Within DFT (PBE), α-sodium cobalt oxide(11-20) (thickness t = 10.1 Å) is found to have a conduction band minimum below the vacuum level of 3.32 eV.

The (11-20) surface of GeSi3 in R3m (3.9 Å film, hydrogen-capped) was studied in MS2, where its conduction band minimum below the vacuum level equals 2.75 eV.

Within revPBE+D3(BJ), InBP2(11-20) in R3m (thickness t = 3.7 Å) is found to have a calculated direct gap E_g,dir of 1.226 eV.

Neutral interstitial oxygen in cadmium zinc sulfide (CdZn2S3) in I-4m2 (30-atom supercell, referenced to the pure elements) was studied in MACE-MPA-0 (machine-learned potential), where its E_f equals -0.25 eV.

A (100)-oriented surface of Rh3Co2Al5 intermetallic in C2/m (thickness t = 12.0 Å) was studied in r2SCAN meta-GGA, where its DOS within ~0.2 eV of E_F equals 0.434 states/eV per atom.

The (100) surface of GeSiN2O in P21 (19.2 Å film) was studied in PBE+D3(BJ), where its ionization energy equals 6.74 eV.

ordered Mg0.5Zn0.5Se in P4/mmm was studied in DFT (PBEsol), where its Γ-point frequency of the computational cell's topmost phonon branch equals 244.5 cm⁻¹ and its formation energy referenced to the Fm-3m phases of MgSe and ZnSe equals 16.03 meV per atom.

Neutral aluminum on the arsenic site in ordered AlP0.5As0.5 in R3m (+1.2% equibiaxial strain in (0001) ∥ cubic {111}, supercell size: 28 atoms) was studied in DFT (PBEsol), where its net spin magnetization integrated over the cell equals 2 μ_B and its largest local magnetic moment (spin contribution) equals 0.210 μ_B.

Within rSCAN, germanium dioxide (GeO2) in R32 (remark: doubtful: it includes the strain energy of another functional's geometry) is found to have an E_form of -1.72 eV/atom. When GeO2 (phase not stated) is measured, the formation enthalpy is -131.7 kcal/mol, or -1.904 eV/atom (298 K).

A (010)-oriented surface of Mg2Cu intermetallic in Fddd (thickness t = 6.7 Å) was studied in DFT (PBEsol) (remark: doubtful), where its DOS within ~0.2 eV of E_F equals 0.522 states/eV per atom.

Within r2SCAN+rVV10, a (001)-oriented surface of galena (lead sulfide) (thickness t = 12.1 Å) is found to have a conduction band minimum below the vacuum level of 2.94 eV. As measured, PbS (Fm-3m) has an electron affinity of 4.6 eV (300 K).

Within DFT (PBE), indium sulfide (In2S3) in R-3c is found to have an elastic stiffness coefficient c44 of 17.59 GPa, a Hill-averaged Poisson ratio of 0.355, an aggregate compressional wave velocity V_P of 4.630 km/s, a polycrystalline shear wave velocity of 2.193 km/s and a Debye temperature derived from elastic moduli of 258.6 K.

Within HSEsol, a substitutional manganese impurity at the bismuth site in a sheet of BiSbTe3 (1-in-4 replacement) (remark: doubtful) is found to have an ionization energy of 5.05 eV.

Within DFT (PBE), HfMoSi in Pnma is found to have a DOS within ~0.4 eV of E_F of 0.430 states/eV per atom.

Within rSCAN, a (110)-oriented surface of lithium copper germanide (Li2CuGe) in F-43m (thickness t = 8.5 Å) (remark: doubtful: it includes the strain energy of another functional's geometry) is found to have a surface energy of 0.91 J/m².

Within MACE-MPA-0 (machine-learned potential), Pb3Se2Te(100) in Immm (thickness t = 6.7 Å) is found to have a surface energy of 0.40 J/m².

Within rev-vdW-DF2, SnCdI3Br in Cm is found to have a volume of 36.9 Å³ per atom.

Ga substituting for C in LiC in Immm (1 in 16) was studied in PBE+D3(BJ), where its calculated maximum gap around the Fermi energy equals 0.941 eV and its calculated energy of the lowest unoccupied state relative to the highest occupied state equals 0.570 eV.

A substitutional aluminum impurity at the zinc site in zinc germanium nitride (ZnGeN2) in R3m (1-in-7 replacement) was studied in DFT (PBE), where its cell parameter a equals 3.240 Å, its lattice parameter c equals 15.82 Å, its average of the 4 shortest interatomic distances from the doping site equals 1.899 Å and its volume change per atom equals 0.046 %.

rhenium cobalt phosphide (ReCoP) in Pnma was studied in DFT (PBE), where its bulk modulus K equals 277 GPa.

Within DFT (PBEsol), a sheet of Zn3PbSi2Cl18 is found to have a direction-averaged hole mass m_h (harmonic mean) of 2.343 m_e.

Within DFT (PBEsol), neutral interstitial boron in pyrite-type silicon diphosphide (supercell of 24 atoms, under phosphorus-rich conditions) is found to have an E_f of 1.40 eV.

Within DFT (PBE), a (11-20) surface slab of CoAg intermetallic (≈8-Å-thick layer) is found to have a net magnetization of 0.84 μ_B/atom.

Within rev-vdW-DF2, W2MoGe2Si4 in Fmm2 (remark: doubtful: it includes the strain energy of another functional's geometry) is found to have an E_form of -0.14 eV/atom.